Calculated properties

compound & space group & system & theory & remark & average outward breathing displacement of the defect's nearest neighbours [Å] & largest host-atom relaxation distance [Å] \\
\hline
PdCu & R-3m & V$_{\mathrm{Pd}}^{0}$ center, 32-atom cell & r²SCAN & - & -0.050 & 0.054 \\
YScN$_{2}$ & Pmmm & V$_{\mathrm{Sc}}^{0}$ center (site 2 of 2), 24-atom cell & r²SCAN & - & 0.149 & 0.171 \\
Ag$_{6}$InGa$_{8}$ & R-3 & Ga$_{\mathrm{Ag}}^{0}$ center, 30-atom cell & r²SCAN & - & 0.006 & 0.095 \\
IrAgBi$_2$O$_8$ & P2/m & neutral iridium-on-bismuth antisite defect, supercell of 24 atoms & r²SCAN & - & -0.220 & 0.372 \\
Au$_{5}$In$_{6}$Sb$_{4}$ & P1 & V$_{\mathrm{Au}}^{0}$ center (site 4 of 5), 30-atom cell & r²SCAN & - & -0.154 & 0.445 \\
Pd9Cu2Bi & P4/mmm & neutral Pd vacancy (site 3 of 4), 24-atom cell & r²SCAN & - & -0.065 & 0.105 \\
Ba$_{2}$AuSi & R3m & V$_{\mathrm{Ba}}^{0}$ center (site 2 of 2), 28-atom cell & r²SCAN & - & -0.005 & 0.097 \\
La$_{6}$YSe$_{8}$ & I4/mmm & V$_{\mathrm{La}}^{0}$ center, 30-atom cell & r²SCAN & - & 0.000 & 0.042 \\
Fe4GaGe3 & R3 & neutral Ga vacancy, 32-atom cell & PBEsol & - & -0.045 & 0.126 \\
Cs$_{2}$NaCrF$_{6}$ & Fm-3m & V$_{\mathrm{Cr}}^{0}$ center, 40-atom cell & r²SCAN & - & 0.373 & 0.373 \\
In$_{4}$Al$_{4}$P$_{7}$As & Pm & V$_{\mathrm{Al}}^{0}$ center (site 4 of 4), 32-atom cell & PBEsol & - & -0.218 & 0.402 \\
ZrRuAu$_{2}$ & P4/mmm & Au$_{\mathrm{Ru}}^{0}$ center, 32-atom cell & r²SCAN & - & 0.053 & 0.124 \\
La$_{2}$Ir$_{4}$CuGa$_{3}$ & P-4m2 & V$_{\mathrm{Ir}}^{0}$ center (site 1 of 3), 30-atom cell & r²SCAN & - & -0.122 & 0.151 \\
TaW$_{3}$S$_{2}$Se$_{6}$ & Pm & W$_{\mathrm{Se}}^{0}$ center (site 5 of 6), 24-atom cell & r2SCAN+rVV10 & - & -0.180 & 0.288 \\
Pt$_{4}$Cu$_{3}$Al$_{3}$ & P3m1 & V$_{\mathrm{Pt}}^{0}$ center (next to 5 Al, 3 Cu and 3 Pt), 30-atom cell & r²SCAN & - & -0.019 & 0.203 \\
Sc$_{2}$Ta$_{3}$C$_{4}$ & C2/m & V$_{\mathrm{Ta}}^{0}$ center (5-fold site), 27-atom cell & r²SCAN & - & 0.099 & 0.144 \\
NbNi14Zn & P4/mmm & neutral Ni vacancy (site 2 of 5), 32-atom cell & r²SCAN & - & -0.024 & 0.050 \\
ZnSnSiO$_{5}$ & Amm2 & V$_{\mathrm{Zn}}^{0}$ center (2-fold site), 48-atom cell & PBEsol & - & 0.098 & 0.406 \\
Ra$_{2}$YOsO$_{6}$ & I4/mmm & Y$_{\mathrm{Os}}^{0}$ center, 40-atom cell & r²SCAN & not the ground state & 0.175 & 0.175 \\
Cu$_{3}$FeSe$_{4}$ & P-43m & V$_{\mathrm{Fe}}^{0}$ center, 32-atom cell & r²SCAN & - & -0.064 & 0.079 \\
Sr2Au2PAs & P-6m2 & neutral Au vacancy (next to 3 As), 24-atom cell & r²SCAN & - & -0.095 & 0.095 \\
TaW$_{3}$Se$_{7}$Te & P3m1 & V$_{\mathrm{W}}^{0}$ center (site 3 of 3), 48-atom cell & r2SCAN+rVV10 & - & 0.016 & 0.091 \\
Mg$_{2}$ScTi$_{3}$S$_{8}$ & R-3m & V$_{\mathrm{Ti}}^{0}$ center, 28-atom cell & r²SCAN & - & 0.034 & 0.146 \\
ordered Sn$_{0.5}$Ge$_{0.2}$Si$_{0.3}$ & Imm2 & V$_{\mathrm{Ge}}^{0}$ center (site 2 of 2), 30-atom cell & r²SCAN & - & -0.293 & 0.356 \\